Formula	Case	Method	Remark	Result
amorphous SiO2 with 4.1 OH per nm²	reaction O-H* + O-SiH3* → (O)2SiH2* + H2 (later ligand exchange; following O-H* + SiH3(NiPr2) → O-SiH3* + HNiPr2; the grafted Si is bonded to one O of the surface), 1.45 nm² cell	transition-state theory on r²SCAN+rVV10	this method missed its lab check on barriers; one patch of a glass that a learned potential made	lg(k/s⁻¹) at 100 °C -2.5; lg(k/s⁻¹) at 200 °C 0.3; lg(k/s⁻¹) at 300 °C 2.1; lg(k/s⁻¹) at 400 °C 3.4
Si(001)-(2×1):H at an in-plane strain of −1.5%	reaction SiCl2(g) + H* → SiHCl2* (insertion in a surface bond) at a surface Si atom, 2.29 nm² surface cell	transition-state theory on HSE06-D3(BJ)//r²SCAN+rVV10	not checked against measurements	log10 of the rate constant in s⁻¹ from the adsorbed state at 800 °C 9.2; log10 of the rate constant in s⁻¹ from the adsorbed state at 1000 °C 9.7
amorphous Si3N4 with 4.3 × 10¹⁴ F/cm² and 4.3 × 10¹⁴ NH/cm²	etch step (*N)3SiF + HF(g) + H2O(g) → (*N)2SiF2 + *NH + H2O(g) (HF breaking the Si-N back bond, with H2O as the proton's relay), central Si with r(Si–F) = 1.58 Å and r(Si–N) = 1.73, 1.77, 1.80 Å before reaction, scissile bond 1.77 Å, A_cell = 1.16 nm²	transition-state theory on RPBE//r²SCAN+rVV10	r2SCAN+rVV10 missed its lab check on barriers; its edge-sharing tetrahedra may be unusually reactive; one patch of a glass that a learned potential made; one site of one small amorphous model; the surface is metastable, as it has a lower form	log10 of the rate constant in s⁻¹ for reaction from the adsorbed state at 25 °C -10.3; log10 of the rate constant in s⁻¹ for reaction from the adsorbed state at 250 °C -1.0; log10 of the rate constant in s⁻¹ for reaction from the adsorbed state at 600 °C 3.9
otherwise clean Si(001)-2×1	reaction CH3* + H* → CH4(g) (recombinative desorption) at the two atoms of one dimer (Si-CH3 and Ge-H), 2.36 nm² cell	transition-state theory on HSE06-D3(BJ)//r²SCAN+rVV10	r2SCAN+rVV10 missed its lab check on barriers; a higher saddle may lie on the way; other bonds change too; the surface rearranged as it relaxed	lg(k/s⁻¹) at 400 °C -3.5; lg(k/s⁻¹) at 600 °C 0.4; lg(k/s⁻¹) at 800 °C 2.9; lg(k/s⁻¹) at 1000 °C 4.6
GaN(0001), with OH on three in four of the top Ga atoms and H2O on the rest	reaction O-H* + Hf(NMe2)4 → O-Hf(NMe2)3* + HNMe2 (first ligand exchange), 1.05 nm² surface cell	transition-state theory on HSE06-D3(BJ)//r²SCAN+rVV10	r2SCAN+rVV10 missed its lab check on barriers; a barrierless path may exist; a lower path may exist; the polar slab has an unscreened field	log10 of the rate constant in s⁻¹ from the adsorbed state at 100 °C 8.5; log10 of the rate constant in s⁻¹ from the adsorbed state at 200 °C 9.4; log10 of the rate constant in s⁻¹ from the adsorbed state at 300 °C 10.0; log10 of the rate constant in s⁻¹ from the adsorbed state at 400 °C 10.4
clean (11-20) surface of InN	reaction Mg (adatom) + In (top layer) → Mg (top layer) + In (adatom) (an adatom's exchange into the top layer), 1.40 nm² surface cell	transition-state theory on r²SCAN+rVV10	not checked against measurements	lg(k/s⁻¹) at 400 °C 9.2; lg(k/s⁻¹) at 550 °C 9.8; lg(k/s⁻¹) at 700 °C 10.2
H-covered 4H-SiC(0001)	reaction H* + H* → H2(g) (recombinative desorption) at two neighbouring top atoms (Si-H and Si-H), 0.98 nm² surface cell	transition-state theory on ωB97M-V//r²SCAN+rVV10	r2SCAN+rVV10 missed its lab check on barriers; a spin crossing wasn't calculated	lg(k/s⁻¹) at 1100 °C 2.1; lg(k/s⁻¹) at 1350 °C 4.2; lg(k/s⁻¹) at 1600 °C 5.7
Ru(0001) whose terrace holds 1.0 O atoms per nm²	etch step *Ru + *O → RuO(g) (the Ru is an adatom, and takes O from the terrace), 1.01 nm² surface cell	transition-state theory on RPBE//r²SCAN+rVV10	not checked against measurements; its electronic state is in doubt; the products lie above the transition state	log10[k(25 °C)/s⁻¹] for crossing the barrier 8.1; log10[k(250 °C)/s⁻¹] for crossing the barrier 10.3; log10[k(600 °C)/s⁻¹] for crossing the barrier 11.5
Re(0001) whose terrace holds 1.0 Cl atoms per nm²	etch step *ReCl2 + *Cl → ReCl3(g) (the Re is an adatom, and takes Cl from the terrace), 1.05 nm² surface cell	transition-state theory on rev-vdW-DF2//r²SCAN+rVV10	not checked against measurements; a higher saddle may lie on the way; the products lie above the transition state	log10[k(25 °C)/s⁻¹] for crossing the barrier -4.6; log10[k(250 °C)/s⁻¹] for crossing the barrier 3.0; log10[k(600 °C)/s⁻¹] for crossing the barrier 7.0
hydroxylated anatase TiO2(001) with 4.7 terminal OH/nm²	reaction O-H* + ZnEt2 → O-ZnEt* + C2H6 (first ligand exchange), 1.28 nm² surface cell	transition-state theory on HSE06-D3(BJ)//r²SCAN+rVV10	r2SCAN+rVV10 missed its lab check on barriers	log10 of the rate constant in s⁻¹ from the adsorbed state at 100 °C 8.9; log10 of the rate constant in s⁻¹ from the adsorbed state at 200 °C 9.6; log10 of the rate constant in s⁻¹ from the adsorbed state at 300 °C 10.1; log10 of the rate constant in s⁻¹ from the adsorbed state at 400 °C 10.4
Au(111) whose terrace holds 7.7 F atoms per nm²	etch step *AuF2 + *F → AuF3(g) (the Au is an adatom, and takes F from the terrace), 1.16 nm² surface cell	transition-state theory on rev-vdW-DF2//r²SCAN+rVV10	not checked against measurements; a higher saddle may lie on the way; a lower path may exist; a structure isn't fully relaxed; the products lie above the transition state	log10[k(25 °C)/s⁻¹] for crossing the barrier 1.1; log10[k(250 °C)/s⁻¹] for crossing the barrier 5.9; log10[k(600 °C)/s⁻¹] for crossing the barrier 8.4
clean (111) surface of bixbyite In2O3	ligand transfer O* + BF3 → O-BF2* + F*, which hands F to a top In atom (originally bonded to 5 O), 1.78 nm² surface cell	transition-state theory on rev-vdW-DF2//r²SCAN+rVV10	not checked against measurements; the ligand ends on another atom	log10 of the rate constant (s⁻¹) from the adsorbed state at 150 °C 9.0; log10 of the rate constant (s⁻¹) from the adsorbed state at 250 °C 9.9; log10 of the rate constant (s⁻¹) from the adsorbed state at 350 °C 10.5
clean AlN(11-20)	reaction Ga (adatom) + Al (top layer) → Ga (top layer) + Al (adatom) (an adatom's exchange into the top layer), 1.07 nm² cell	transition-state theory on HSE06-D3(BJ)//r²SCAN+rVV10	not checked against measurements	lg(k/s⁻¹) at 1100 °C 2.2; lg(k/s⁻¹) at 1350 °C 3.8; lg(k/s⁻¹) at 1600 °C 5.0
bare Pt(111)	reaction Cl* + SiMe3* → SiMe3Cl (ligand's removal by a reducing agent's fragment; following SiMe3Cl → SiMe3* + Cl*; the grafted Si is bonded to one Pt of the surface), 1.07 nm² cell	transition-state theory on rev-vdW-DF2//r²SCAN+rVV10	not checked against measurements; its electronic state is in doubt	lg(k/s⁻¹) at 100 °C -4.4; lg(k/s⁻¹) at 200 °C -0.8; lg(k/s⁻¹) at 300 °C 1.6; lg(k/s⁻¹) at 400 °C 3.2
clean silicon (001) 2×1 surface under an equibiaxial in-plane strain of +3.0%	reaction Ga (second layer) + Si (top layer) → Ga (top layer) + Si (second layer) (direct exchange between the top two layers; the two bonded atoms swap places directly, with no adatom or vacancy to help), 2.51 nm² surface cell	transition-state theory on HSE06-D3(BJ)//r²SCAN+rVV10	not checked against measurements; a bare dimer is flat rather than buckled in some state; a structure isn't fully relaxed; its electronic state is in doubt; on this stretched face a flat dimer may be lower; other bonds change too	lg(k/s⁻¹) at 400 °C 0.2; lg(k/s⁻¹) at 600 °C 3.3; lg(k/s⁻¹) at 800 °C 5.2; lg(k/s⁻¹) at 1000 °C 6.5
clean silicon (001) 2×1 surface under an equibiaxial in-plane strain of +3.0%	reaction Te (adatom) + Si (top layer) → Te (top layer) + Si (adatom) (an adatom's exchange into the top layer), 2.51 nm² surface cell	transition-state theory on r²SCAN+rVV10	not checked against measurements; a bare dimer is flat rather than buckled in some state; its electronic state is in doubt; on this stretched face a flat dimer may be lower	log10 of the rate coefficient in s⁻¹ for crossing the barrier from the path's starting point at 400 °C -1.2; log10 of the rate coefficient in s⁻¹ for crossing the barrier from the path's starting point at 600 °C 2.1; log10 of the rate coefficient in s⁻¹ for crossing the barrier from the path's starting point at 800 °C 4.1; log10 of the rate coefficient in s⁻¹ for crossing the barrier from the path's starting point at 1000 °C 5.5